Calculated properties

When Pr3Cu2Al3 (space group Cmcm) is calculated with DFT-r2SCAN, the shear modulus G is 29 GPa and the E is 75 GPa. We ran r2SCAN+rVV10 on the (031) surface plane of NiLa3 (space group Pnma) (no spin) and found that its surface energy is 0.98 J/m^2.